DFT results

With r²SCAN+DMFT at 600 K with no U on the anions and a fixed double counting, we obtain for Zn<sub>3</sub>Mn<sub>3</sub>GeReN<sub>8</sub> (R3m) (double counting: fixed, bands: r2scan, kelvin: 600, wavelength: 5000) a paramagnet's gap in DMFT's optics of 0.0 eV, a reflectance at 5000 nm by DMFT of 52 %, an absorption coefficient at 5000 nm by DMFT of 7.4 per μm, a weight of the conductivity under 0.5 eV by DMFT, as a share of the bands' of 25 %, a solar absorptance of a flat surface by DMFT of 69 % and a daylight transmittance of a metal's 10 nm film by DMFT of 53 %.
Calculations on MnFeB<sub>6</sub> (Cm) (double counting: fixed, bands: r2scan, kelvin: 600, wavelength: 5000) with r²SCAN+DMFT at 600 K with a fixed double counting yield a paramagnet's gap in DMFT's optics of 0.0 eV, a reflectance at 5000 nm by DMFT of 72 %, an absorption coefficient at 5000 nm by DMFT of 24.0 per μm, a weight of the conductivity under 0.5 eV by DMFT, as a share of the bands' of 94 %, a solar absorptance of a flat surface by DMFT of 53 % and a daylight transmittance of a metal's 10 nm film by DMFT of 27 %.
Calculations on Sr<sub>2</sub>LaTi<sub>3</sub>O<sub>9</sub> (P-3c1) (double counting: following, bands: r2scan, kelvin: 600, wavelength: 5000) with r²SCAN+DMFT at 600 K with no U on the anions yield a paramagnet's gap in DMFT's optics of 0.0 eV, a reflectance at 5000 nm by DMFT of 92 %, an absorption coefficient at 5000 nm by DMFT of 23.6 per μm, a weight of the conductivity under 0.5 eV by DMFT, as a share of the bands' of 82 %, a solar absorptance of a flat surface by DMFT of 80 % and a daylight transmittance of a metal's 10 nm film by DMFT of 94 %.
With r²SCAN+DMFT at 600 K with a fixed double counting, we obtain for BaMn<sub>2</sub>Ge<sub>2</sub> (I4/mmm) (double counting: fixed, bands: r2scan, kelvin: 600, wavelength: 5000) a paramagnet's gap in DMFT's optics of 0.0 eV, a reflectance at 5000 nm by DMFT of 72 %, an absorption coefficient at 5000 nm by DMFT of 15.2 per μm, a weight of the conductivity under 0.5 eV by DMFT, as a share of the bands' of 67 %, a solar absorptance of a flat surface by DMFT of 51 % and a daylight transmittance of a metal's 10 nm film by DMFT of 33 %.
Calculations on LiCu2Mn5Te8 (P-4m2) (double counting: fixed, bands: r2scan, kelvin: 600, wavelength: 5000) with r²SCAN+DMFT at 600 K with no U on the anions and a fixed double counting yield a paramagnet's gap in DMFT's optics of 0.0 eV, a reflectance at 5000 nm by DMFT of 75 %, an absorption coefficient at 5000 nm by DMFT of 16.9 per μm, a weight of the conductivity under 0.5 eV by DMFT, as a share of the bands' of 79 %, a solar absorptance of a flat surface by DMFT of 65 % and a daylight transmittance of a metal's 10 nm film by DMFT of 53 %.
Calculations on KCo<sub>2</sub>Sb<sub>2</sub> (I4/mmm) (double counting: fixed, bands: r2scan, kelvin: 600, wavelength: 5000) with r²SCAN+DMFT at 600 K with no U on the anions and a fixed double counting yield a paramagnet's gap in DMFT's optics of 0.0 eV, a reflectance at 5000 nm by DMFT of 79 %, an absorption coefficient at 5000 nm by DMFT of 23.3 per μm, a weight of the conductivity under 0.5 eV by DMFT, as a share of the bands' of 94 %, a solar absorptance of a flat surface by DMFT of 53 % and a daylight transmittance of a metal's 10 nm film by DMFT of 44 %.
With r²SCAN+DMFT at 600 K with no U on the anions and a fixed double counting, we obtain for LiFeAs (P4/nmm) (double counting: fixed, bands: r2scan, kelvin: 600, wavelength: 5000) a paramagnet's gap in DMFT's optics of 0.0 eV, a reflectance at 5000 nm by DMFT of 67 %, an absorption coefficient at 5000 nm by DMFT of 15.0 per μm, a weight of the conductivity under 0.5 eV by DMFT, as a share of the bands' of 85 %, a solar absorptance of a flat surface by DMFT of 55 % and a daylight transmittance of a metal's 10 nm film by DMFT of 45 %.
With r²SCAN+DMFT at 600 K with a fixed double counting, we obtain for L10 MnPd (P4/mmm) (double counting: fixed, bands: r2scan, kelvin: 600, wavelength: 5000) a paramagnet's gap in DMFT's optics of 0.0 eV, a reflectance at 5000 nm by DMFT of 84 %, an absorption coefficient at 5000 nm by DMFT of 27.9 per μm, a weight of the conductivity under 0.5 eV by DMFT, as a share of the bands' of 38 %, a solar absorptance of a flat surface by DMFT of 37 % and a daylight transmittance of a metal's 10 nm film by DMFT of 18 %.
Calculations on Fe<sub>3</sub>Ga<sub>2</sub>Te<sub>3</sub> (P-3m1) (double counting: fixed, bands: r2scan, kelvin: 600, wavelength: 5000) with r²SCAN+DMFT at 600 K with no U on the anions and a fixed double counting yield a paramagnet's gap in DMFT's optics of 0.0 eV, a reflectance at 5000 nm by DMFT of 67 %, an absorption coefficient at 5000 nm by DMFT of 14.2 per μm, a weight of the conductivity under 0.5 eV by DMFT, as a share of the bands' of 69 %, a solar absorptance of a flat surface by DMFT of 60 % and a daylight transmittance of a metal's 10 nm film by DMFT of 43 %.
Calculations on Ti<sub>2</sub>NbO<sub>6</sub> (I4<sub>1</sub>/amd) (double counting: following, bands: r2scan, kelvin: 600, wavelength: 633) with r²SCAN+DMFT at 600 K with no U on the anions yield a paramagnet's gap in DMFT's optics of 0.0 eV, a reflectance at 633 nm by DMFT of 8 %, an absorption coefficient at 633 nm by DMFT of 5.7 per μm, a weight of the conductivity under 0.5 eV by DMFT, as a share of the bands' of 86 %, a solar absorptance of a metal's flat surface by DMFT of 76 % and a daylight transmittance of a 10 nm film by DMFT of 93 %.
With r²SCAN+DMFT at 600 K with no U on the anions, we obtain for layered perovskite Sr2RuO4 (I4/mmm) (double counting: following, bands: r2scan, kelvin: 600, wavelength: 633) a paramagnet's gap in DMFT's optics of 0.0 eV, a reflectance at 633 nm by DMFT of 13 %, an absorption coefficient at 633 nm by DMFT of 7.5 per μm, a weight of the conductivity under 0.5 eV by DMFT, as a share of the bands' of 77 %, a solar absorptance of a metal's flat surface by DMFT of 69 % and a daylight transmittance of a 10 nm film by DMFT of 80 %.
With r²SCAN+DMFT at 600 K with no U on the anions and a fixed double counting, we obtain for Mn<sub>2</sub>NSe (Cmcm) (double counting: fixed, bands: r2scan, kelvin: 600, wavelength: 5000) a paramagnet's gap in DMFT's optics of 0.0 eV, a reflectance at 5000 nm by DMFT of 69 %, an absorption coefficient at 5000 nm by DMFT of 14.3 per μm, a weight of the conductivity under 0.5 eV by DMFT, as a share of the bands' of 49 %, a solar absorptance of a flat surface by DMFT of 57 % and a daylight transmittance of a metal's 10 nm film by DMFT of 42 %.